Computed values

Compound, Symmetry, Case, Theory, Remark, Result
CdK₂Te₂, #72, -, r²SCAN, doubtful, electron effective mass 0.24 m_e
SnSi₂, #156, "biaxially strained by +3.6% in the (0001) plane, cell otherwise fixed", WC, -, calculated band gap 0.00 eV